Formula  Symmetry  System  Theory  Remark  Result  experiment
rhombohedral Hf2 N3 Y2  R-3m, No. 166  (01-18) face  r2SCAN  -  surface energy 1.22 J/m2  -
monoclinic Bi1 Cs1 O2  C2/c, No. 15  -  HSE06  -  theoretical band gap 3.39 eV  -
scheelite-type CaMoO4  I4_1/a, No. 88  without spin polarization  r2SCAN  -  density 4.27 g/cm³; cohesive energy 5.93 eV/atom  CaMoO4 (tetragonal, I41/a): density = 4.255 g/cm³ (X-ray density)
raspite (PbWO4)  P21/c  -  r2SCAN+U  -  density 8.30 g/cm³; energy above competing phases -64 meV/atom  density = 8.46 g/cm³ (monoclinic)
monoclinic Cu1 Mn2 O5  C2/c, No. 15  -  r2SCAN+U+rVV10  -  bulk modulus 200 GPa  -
CsCl-type FeBe  -  without spin polarization  r2SCAN  -  density 6.22 g/cm³; cohesive energy 3.96 eV/atom; states at Fermi level 1.577 per eV per atom  -
orthorhombic As1 Sb1 Se3  Pnma, No. 62  -  r2SCAN+rVV10  -  energy of formation -0.20 eV/atom  -
orthorhombic Mg1 O5 V2  Cmcm, No. 63  -  r2SCAN+U  -  largest atomic moment 0.70 μB; magnetisation 0.00 T; lead of parallel spins over the best other order -3 meV per magnetic atom  -
rhombohedral Nd6 O12 Sb1  R-3, No. 148  -  r2SCAN  4f moments left out  largest atomic moment 0.17 μB; magnetisation 0.04 T; size of the spin polarisation at Fermi level 100 %; lead of parallel spins over the best other order 15 meV per magnetic atom  -
monoclinic Mn1 O4 Pd1  P2/m, No. 10  -  r2SCAN+U  -  largest atomic moment 2.57 μB; magnetisation 0.00 T; lead of parallel spins over the best other order -5 meV per magnetic atom  -
tetragonal Pd1 Ti4 Zn1  P4/mmm, No. 123  (103) face  r2SCAN  -  surface energy 1.98 J/m2  -
monoclinic Br1 Li1 O2 Te1  P2_1/m, No. 11  -  AFQMC on cohesion (with the RPA's size correction)  -  cohesive energy by AFQMC 3.52 eV per atom; share of the cohesive energy that comes from correlation 55 %  -
rhombohedral N4 Ti1 Zr3  R-3m, No. 166  -  r2SCAN  -  volume 11.4 Å³/atom  -
tetragonal Ca5 F1 Si3  I4/mcm, No. 140  -  r2SCAN  -  volume 23.7 Å³/atom  -
cubic Al5 O12 Sc3  Ia-3d, No. 230  -  r2SCAN  -  density 3.86 g/cm³; energy above competing phases 27 meV/atom; cohesive energy 6.69 eV/atom  -
LaNiSn3  I4mm  -  r2SCAN+rVV10  -  theoretical band gap 0.00 eV  -